## gas-phase reaction ScBrF2 + HF → ScF3 + HBr
collision-limit rate theory on r²SCAN-D4//ωB97X-D3(BJ) results
remark: the same calculation in ωB97M-V missed its lab check on rates; no saddle was found, and the real rate may be far lower
log10 of an upper limit on the rate constant (cm³ molecule⁻¹ s⁻¹) at 100 °C in the high-pressure limit: -9.3
log10 of an upper limit on the rate constant (cm³ molecule⁻¹ s⁻¹) at 200 °C in the high-pressure limit: -9.3
log10 of an upper limit on the rate constant (cm³ molecule⁻¹ s⁻¹) at 300 °C in the high-pressure limit: -9.2
log10 of an upper limit on the rate constant (cm³ molecule⁻¹ s⁻¹) at 400 °C in the high-pressure limit: -9.2

## ZnF2 (110), reaction Zn(N2H4)2* + 2 F* → Zn vacancy + ZnF2(N2H4)2(g) at a top Zn atom (originally bonded to 5 F), 1.65 nm² cell
r²SCAN+rVV10 results
remark: not checked against measurements; a state may be metastable
desorption energy (E_des) of the etch product: 4.90 eV

## beta-silicon nitride, Tc_Si center, net spin 1 μB at charge -2 and 0 μB at charge -3, in a metastable form at charge -3
DFT (r2SCAN) results
remark: one charge is never the lowest (negative U); a lower electronic state was found; one charge would lose its carrier to a band; such values missed their lab check
free-to-bound emission linewidth at 0 K (hole capture in charge state -3): 0.49 eV

## hydroxylated α-Al2O3(0001) surface with 15.3 bridging OH groups per nm², O atom (in C4H10AlO3; bonded to O and C; accepting an H bond from O) of the adsorbed product of the step O-AlEt2* + O3 → O-AlEt(CH2CH2-OOOH)* (earlier: AlEt3 monomer binds at O-H and loses Et as C2H6), coverage 0.73 per nm²
PBEsol ΔSCF on r²SCAN+rVV10 geometries results
remark: not checked against measurements; the product may have lower forms; less sure, as electrons probably drifted into a level that the hole pulls down
O 1s binding energy shift relative to O bonded to O in gas-phase O3: -3.75 eV

## a-InGaZnO4 with 6.9 surface OH sites per nm², band of the bend of OH bonded to Ga and In (the higher in wavenumber of 2 such; one mode per cell) at the reacting site before the step O-MoO2Cl* + H2O → O-MoO2(OH)* + HCl (earlier: MoO2Cl2 binds at O-H and loses Cl as HCl), 1.2 nm² cell
rev-vdW-DF2 results
remark: such values missed their lab check in r2SCAN+rVV10; one small patch, and a learned potential made the glass
harmonic frequency: 1097 cm-1

## F-terminated amorphous HfO2 (6.7 F nm⁻²), N atom (bonded to N and O) of intact adsorbed N2O, coverage 0.84 per nm²
r²SCAN on r²SCAN+rVV10 geometries results
remark: one small patch, and a learned potential made the glass; the surface is metastable, as it has a lower form; less sure, as electrons probably drifted into a level that the hole pulls down
Bader charge on N in the core-hole state, including the charge of the hole: -0.33 e
increase in the adsorbate's Bader electron population with the core hole (an overestimate of the charge transfer): 0.33

## fluorinated m-HfO2(-111) with 18.3 F/nm², reaction Hf(CF3COO)3* + F* → Hf vacancy + HfF(CF3COO)3(g) at a top Hf atom (originally bonded to 6 F; already out on the surface, 6.3 Å from its lattice site), in a rebuilt form of the surface, 1.31 nm² cell
r²SCAN+rVV10 results
remark: not checked against measurements; includes a rearrangement of the surface; the surface has many rebuilt forms, and lower ones may exist; the surface is metastable, as it has a lower form
desorption energy (E_des) of the etch product: 4.15 eV

## electrode reaction [SbOF4(OH)]²⁻ + 2H⁺ + 2e⁻ ⇄ [SbF4(OH)]²⁻ + H2O (aqueous)
LC-ωPBE-D3(BJ)/SMD//B3LYP-D4 with no outer waters results
remark: the same calculation in ωB97M-V/SMD missed its lab check; the method's mean absolute error on like measurements is 0.44 V
E°_red (vs. SHE): 0.52 V

## wurtzite aluminum nitride in No. 186, Pd_Al center, charge -2, spin 1/2, about Cs symmetry, nucleus: N with 3 Al at 1.79 to 1.82 Å and 1 Pd at 2.20 Å, 2.2 Å from the atom with the most spin, mean of 2 alike
DD-PBE0 on HSE06 geometries results
isotropic part of the nitrogen-14 hyperfine tensor: 3.78 MHz
axial part b of the ¹⁴N hyperfine interaction (A∥ = a_iso + 2b): 2.70 MHz
¹⁴N quadrupole coupling constant e²qQ/h: 0.94 MHz
N↑ − N↓ in the atom's Voronoi cell: 0.049 electrons

## gaseous Ru(PF3)2, name: bis(trifluorophosphine)ruthenium
binary-encounter-Bethe (BEB) theory on G0W0 levels//ωB97X-D3(BJ) results
remark: not checked against measurements; a ground state's spin is unsure
peak value of the total electron ionisation cross-section Q_ion: 18.7 Å²
E(σ_max) for electron-impact ionization: 96 eV

## uncovered (10-10) face of ZnO in the wurtzite structure, reaction Ti(OiPr)4 → Ti(OiPr)3* + OiPr* (dissociative adsorption), 1.34 nm² cell
RPBE//r²SCAN+rVV10 results
remark: not checked against measurements
pre-reaction adsorption energy, negative when bound: -0.26 eV
E(product) − E(separated reactants): 0.16 eV
ΔE_rxn from the separated reactants to the product, at the most favourable site found: -0.09 eV

## regular C–O bond in the interfacial region of SiO2 on 4H-SiC(1-100), 0.4 Å into the amorphous SiO2 from interface 1, total charge 0, reaction: C-O + H2O → C-OH + H-O
DFT (r2SCAN) results
remark: one path at one site in one model; may include a change elsewhere in the stack; the reactants have a lower arrangement; the products have a lower arrangement; not checked against measurements
energy change of the reaction (products minus reactants): 0.52 eV

## zinc-blende gallium(III) arsenide in No. 216, vanadium substituting for Ga, charge 0, spin 1, about Td symmetry, nucleus: As with 4 Ga at 2.45 to 2.46 Å, 6.18 Å from the atom with the most spin, mean of 12 alike
hybrid DFT (HSE06) results
⁷⁵As nuclear quadrupole coupling constant: 1.47 MHz
N↑ − N↓ in the atom's Voronoi cell: -0.003 electrons
PAW-sphere p spin population of the atom: -0.002 electrons

## beta-Ga2O3 in C2/m, Zr on Ga's site next to a vacancy of Ga, charge -2, on the Ga site with 4 O at 1.84 to 1.87 Å, atom: O with 2 Ga at 1.96 Å and 1 Zr at 2.05 Å, 2.0 Å from the defect
HSE06 ΔSCF on r²SCAN geometries results
remark: such values missed their lab check
oxygen 1s core-electron binding energy minus its value at the same site in the defect-free lattice: -1.20 eV
O 1s XPS chemical shift vs. the mean of all oxygen sites in the defect-free crystal: -1.43 eV

## isolated Re atom on substrate-free 1T-PtSe2 single layer with a cross-layer Se vacancy pair on nearest-neighbour top and bottom sites
rev-vdW-DF2 on r²SCAN+rVV10 geometries results
remark: the same calculation in r2SCAN+rVV10 missed its lab check; a lower state that displaces an atom of the sheet isn't counted
adsorption energy at the most stable site, relative to the isolated atom (positive = bound): 5.16 eV

## Y at the symmetric Σ7 [-111] tilt grain boundary on the (321) plane in bcc Mo, one solute atom per 0.93 nm²
DFT (r2SCAN) results
remark: only its sign was checked against measurements
ΔW_sep per solute atom (Rice-Wang), as-cleaved solute site, negative for embrittlement: -0.81 eV
work of separation with solute minus that without, per area (solute not moved to another surface site after cleavage): -0.14 J m-2

## interstitial Si near the interface of HfO2/SiO2 on Si(001), 2.6 Å into the amorphous SiO2 from interface 1, the upper (001) face of Si against SiO2, bonded to 2 O at charge +2, bonded to 1 O + 2 Si at charge -2, Fermi level at the VBM of Si, against Si
DFT (r2SCAN) results
remark: one site in one model; not checked against measurements
formation energy of the +1 charge state: 2.71 eV

## clean Ru(0001), reacted Ru(EtCp)2 (rearranged), coverage 0.99 per nm²
r²SCAN on r²SCAN+rVV10 geometries results
remark: other products may be lower
work function of the adsorbate-covered surface: 3.54 eV

## a-In–Ga–Zn–O with cation ratio In:Ga:Zn = 2:1:2, Zn atom (bonded to 4 O; 3.33 Å from the defect) at an O vacancy with one H 2.2 Å away (charge -1; as H on metal; the missing O was bonded to 2 In and 1 Zn; the metals nearest to the vacant site are Zn at 1.7 Å, In at 2.0 Å, In at 2.4 Å, Zn at 2.9 Å and Ga at 3.5 Å)
LAK on r²SCAN geometries results
remark: such values missed their lab check; a learned potential made the glass; metals trap two of the electrons, and in HSE06 such forms are almost never as stable as charge +1
⁶⁷Zn quadrupole coupling constant (C_Q): -13.6 MHz

## CH3OH adsorbed on Ir(211) precovered with 1.6 hfac per nm², 1.82 nm² cell, hfac: hexafluoroacetylacetonate
r²SCAN+rVV10//rev-vdW-DF2 results
remark: the same calculation in rev-vdW-DF2 missed its lab check on clean surfaces
adsorption energy E_ads (negative = bound): -1.76 eV

## GeO2/Ge(001) structure after nitridation, Ge atom (bonded to 1 F at 1.75 Å and 3 Ge at 2.40 to 2.44 Å; bonded to the added F; 1.1 Å into the Ge from the interface) at a Ge dangling bond (backed by three Ge) with added F (charge 0; 0.7 Å into the Ge from the interface) in a stack
r²SCAN ΔSCF on HSE06 geometries results
remark: atoms' shifts narrowly missed their lab check; one small model of the interface
ΔEB(Ge 2p) referenced to the mean EB inside the Ge without the defect: 0.58 eV

## amorphous SiO2 surface with an F coverage of 4.1 nm⁻², etch step (*O)3SiF + Cl(g) → (*O)2SiClF + *O• (Cl• breaking the Si-O back bond, from the Si side), at a site where one Si atom starts bonded to F at 1.56, O at 1.61, O at 1.62, O at 1.63 Å, 1.45 nm² cell
transition-state theory on rev-vdW-DF2//r²SCAN+rVV10 results
remark: r2SCAN+rVV10 missed its lab check on barriers; one patch of a glass that a learned potential made; one site of one small amorphous model; semilocal DFT tends to lower or remove radicals' barriers; the surface is metastable, as it has a lower form
base-10 logarithm of the forward rate constant in s⁻¹ at 25 °C, with the adsorbed state as the initial state: -4.7
base-10 logarithm of the forward rate constant in s⁻¹ at 250 °C, with the adsorbed state as the initial state: 2.6
base-10 logarithm of the forward rate constant in s⁻¹ at 600 °C, with the adsorbed state as the initial state: 6.4

## 4H-SiC(000-1):H (one H per top C atom) following adsorption of 12.2 H per square nanometre, 0.98 nm² cell
r²SCAN+rVV10 results
remark: a rebuilt layer, which a real surface needn't reach; on the hexagonally stacked one of this polytype's two terraces; this method missed its lab check on level shifts
valence band maximum of the slab's upper half relative to vacuum: -4.81 eV
E_LUMO − E_vac for the upper half of the slab: -1.88 eV

## InSb (F-43m) with Be on 6.25% of the In sites (9.0×10²⁰ cm⁻³), periodic array of neutral dopants, at the undoped r2SCAN+rVV10 lattice, no spin-orbit coupling
TASK on r²SCAN geometries results
remark: the same calculation in HSE06 missed its lab check
optical bandgap increase with EF lowered rigidly in the undoped host bands to give the same hole count: 0.624 eV
optical effective mass m*_opt (undoped host, rigid bands, same hole concentration): 0.387 m₀
unscreened plasmon energy of the undoped host at matched hole density in the rigid-band approximation (RBA): 1.79 eV